KOsOBr4 (No. 12), two-dimensional crystal, 1 layer by vdW-DF-cx -> energy of cleavage 0.35 J m⁻²